At the r2SCAN+rVV10 level, a 3-atom titanium nucleus on the clean α-Al2O3(0001) surface (most stable flat-lying geometry) shows a shortest Ti-Ti distance within the cluster of 2.61 Å, a shortest distance to a surface O atom of 2.08 Å, a net Bader charge on the cluster of 2.99 e, a net Hirshfeld spin moment on the cluster of 5.2 μB and an adhesion energy against the free cluster frozen in this shape (positive if bound) of 9.16 eV. At the r2SCAN+rVV10 level, a 5-atom Ti cluster on monolayer h-BN (lowest flat-lying form) shows a shortest Ti-Ti distance within the cluster of 2.34 Å, a shortest distance to a surface N atom of 2.14 Å, a net Bader charge on the cluster of 2.08 e, a net Hirshfeld spin moment on the cluster of 0.0 μB and an adhesion energy against the free cluster frozen in this shape (positive if bound) of 4.36 eV. According to r2SCAN+rVV10, Ti_2 on α-cristobalite SiO2(101) with 4.9 F/nm² (lowest-energy non-flat-lying structure) has a shortest Ti-Ti distance within the cluster of 1.90 Å, a shortest distance to a surface F atom of 2.56 Å, a net Bader charge on the cluster of 0.27 e, a net Hirshfeld spin moment on the cluster of 1.9 μB and an adhesion energy against the free cluster frozen in this shape (positive if bound) of 0.44 eV. According to r2SCAN+rVV10, Ti_2 on bare Si(100)-p(2×2) featuring buckled surface dimers, no passivation (most stable flat-lying geometry) (remark: may include a change of the surface itself; an atom lies within the surface; the flat form isn't level) has a shortest Ti-Ti distance within the cluster of 2.76 Å, a shortest distance to a surface Si atom of 2.58 Å, a net Bader charge on the cluster of 2.28 e, a net Hirshfeld spin moment on the cluster of 1.0 μB and an adhesion energy against the free cluster frozen in this shape (positive if bound) of 8.07 eV. According to r2SCAN+rVV10, Ti_4 cluster adsorbed on Ta(110) (lowest-energy non-flat-lying structure) (remark: its magnetic state differs between methods) has a shortest Ti-Ti distance within the cluster of 2.70 Å, a shortest distance to a surface Ta atom of 2.62 Å, a net Bader charge on the cluster of 1.50 e, a net Hirshfeld spin moment on the cluster of 5.7 μB and an adhesion energy against the free cluster frozen in this shape (positive if bound) of 10.78 eV. According to r2SCAN+rVV10, the Ti_4 cluster on a 1T-HfS2 monolayer (lowest-energy non-flat-lying structure) has a shortest Ti-Ti distance within the cluster of 2.56 Å, a shortest distance to a surface S atom of 2.32 Å, a net Bader charge on the cluster of 3.01 e, a net Hirshfeld spin moment on the cluster of 1.5 μB and an adhesion energy against the free cluster frozen in this shape (positive if bound) of 9.43 eV. According to r2SCAN+rVV10, a 2-atom Ti cluster on Ru(0001) (lowest flat-lying form) has a shortest Ti-Ti distance within the cluster of 3.23 Å, a shortest distance to a surface Ru atom of 2.27 Å, a net Bader charge on the cluster of 2.12 e, a net Hirshfeld spin moment on the cluster of 0.0 μB and an adhesion energy against the free cluster frozen in this shape (positive if bound) of 10.57 eV. According to r2SCAN+rVV10, a 3-atom Ti cluster on bare AlN(10-10) (lowest flat-lying form) (remark: its magnetic state differs between methods; the flat form isn't level) has a shortest Ti-Ti distance within the cluster of 2.55 Å, a shortest distance to a surface N atom of 1.99 Å, a net Bader charge on the cluster of 2.03 e, a net Hirshfeld spin moment on the cluster of 3.7 μB and an adhesion energy against the free cluster frozen in this shape (positive if bound) of 9.24 eV. At the r2SCAN+rVV10 level, the clean MgO(100) surface with an adsorbed Ti_2 cluster (most stable flat-lying geometry) shows a shortest Ti-Ti distance within the cluster of 2.16 Å, a shortest distance to a surface O atom of 1.99 Å, a net Bader charge on the cluster of 0.06 e, a net Hirshfeld spin moment on the cluster of 1.6 μB and an adhesion energy against the free cluster frozen in this shape (positive if bound) of 3.00 eV. At the RPBE level, a 4-atom Ti cluster on Co(0001) (lowest heaped or upright form) shows a shortest Ti-Ti distance within the cluster of 2.73 Å, a shortest distance to a surface Co atom of 2.31 Å, a net Bader charge on the cluster of 2.29 e, a net Hirshfeld spin moment on the cluster of 2.0 μB and an adhesion energy against the free cluster frozen in this shape (positive if bound) of 9.43 eV. At the r2SCAN+rVV10 level, Ti_4 cluster adsorbed on Ir(111) (most stable flat-lying geometry) shows a shortest Ti-Ti distance within the cluster of 3.11 Å, a shortest distance to a surface Ir atom of 2.31 Å, a net Bader charge on the cluster of 4.50 e, a net Hirshfeld spin moment on the cluster of 0.5 μB and an adhesion energy against the free cluster frozen in this shape (positive if bound) of 19.81 eV. According to PBEsol, Ti_4 on clean tetragonal W2N(001) (β-Mo2N structure) (most stable flat-lying geometry) (remark: the surface is metastable, as it has a lower form) has a shortest Ti-Ti distance within the cluster of 2.73 Å, a shortest distance to a surface N atom of 1.93 Å, a net Bader charge on the cluster of 2.66 e, a net Hirshfeld spin moment on the cluster of 0.0 μB and an adhesion energy against the free cluster frozen in this shape (positive if bound) of 15.57 eV. According to r2SCAN+rVV10, a 3-atom titanium nucleus on the graphene surface (most stable flat-lying geometry) has a shortest Ti-Ti distance within the cluster of 2.65 Å, a shortest distance to a surface C atom of 2.30 Å, a net Bader charge on the cluster of 2.22 e, a net Hirshfeld spin moment on the cluster of 0.9 μB and an adhesion energy against the free cluster frozen in this shape (positive if bound) of 4.45 eV. According to r2SCAN+rVV10, Ti_2/F-TiN(111) (full F layer on the next N sites) (most stable structure found, including reactions with the surface) (remark: it reacts with the surface, and a lower structure may well be missing; an idealized termination) has a shortest Ti-Ti distance within the cluster of 2.70 Å, a shortest distance to a surface F atom of 1.84 Å, a net Bader charge on the cluster of 1.83 e, a net Hirshfeld spin moment on the cluster of 1.6 μB and an adhesion energy against the free cluster frozen in this shape (positive if bound) of 5.34 eV. At the r2SCAN+rVV10 level, a 5-atom Ti cluster on bare TiC(100) (lowest heaped or upright form) shows a shortest Ti-Ti distance within the cluster of 2.50 Å, a shortest distance to a surface C atom of 1.95 Å, a net Bader charge on the cluster of 2.18 e, a net Hirshfeld spin moment on the cluster of 4.6 μB and an adhesion energy against the free cluster frozen in this shape (positive if bound) of 11.49 eV. According to r2SCAN+rVV10, the clean GaN(10-10) surface with an adsorbed Ti_4 cluster (most stable flat-lying geometry) (remark: the flat form isn't level) has a shortest Ti-Ti distance within the cluster of 2.63 Å, a shortest distance to a surface N atom of 1.83 Å, a net Bader charge on the cluster of 3.45 e, a net Hirshfeld spin moment on the cluster of 1.9 μB and an adhesion energy against the free cluster frozen in this shape (positive if bound) of 13.43 eV. According to r2SCAN+rVV10, Ti_5 on single-layer WS2 (lowest-energy non-flat-lying structure) has a shortest Ti-Ti distance within the cluster of 2.53 Å, a shortest distance to a surface S atom of 2.28 Å, a net Bader charge on the cluster of 3.22 e, a net Hirshfeld spin moment on the cluster of 1.7 μB and an adhesion energy against the free cluster frozen in this shape (positive if bound) of 6.70 eV. At the PBEsol level, a 4-atom Ti cluster on Ti(0001) (lowest heaped or upright form) (remark: the program warned about an electronic state; the slab's magnetism may be an artefact) shows a shortest Ti-Ti distance within the cluster of 2.50 Å, a shortest distance to a surface Ti atom of 2.69 Å, a net Hirshfeld spin moment on the cluster of 1.2 μB and an adhesion energy against the free cluster frozen in this shape (positive if bound) of 9.03 eV. According to r2SCAN+rVV10, Ti_6 cluster adsorbed on W(110) (most stable flat-lying geometry) has a shortest Ti-Ti distance within the cluster of 2.74 Å, a shortest distance to a surface W atom of 2.58 Å, a net Bader charge on the cluster of 4.01 e, a net Hirshfeld spin moment on the cluster of 0.0 μB and an adhesion energy against the free cluster frozen in this shape (positive if bound) of 22.90 eV. According to r2SCAN+rVV10, Ti_5 cluster adsorbed on Mo(110) (lowest-energy non-flat-lying structure) has a shortest Ti-Ti distance within the cluster of 2.45 Å, a shortest distance to a surface Mo atom of 2.36 Å, a net Bader charge on the cluster of 2.46 e, a net Hirshfeld spin moment on the cluster of 3.0 μB and an adhesion energy against the free cluster frozen in this shape (positive if bound) of 15.23 eV.